Simulation summary

formula; symmetry; theory; remark; atomic volume [Å3/atom]
rhombohedral Cs2InBiI6; No. 146; PET-MAD-S 1.6 (machine-learned potential); doubtful; 48.9